First-principles data

TASK predicts that N-vacancy defect near the interface between Si3N4 and Si(001) (interface 2, depth 1.6 Å into a-Si3N4, 3 silicon neighbors) (remark: one site in one model; one charge is only metastable; the glass itself may hold the carrier; the same calculation in HSE06 missed its lab check) has a +1/0 trap level above the silicon valence band edge of 1.82 eV, a +1/-1 trap level above the silicon valence band edge of 1.86 eV and a 0/-1 trap level above the silicon valence band edge of 1.90 eV.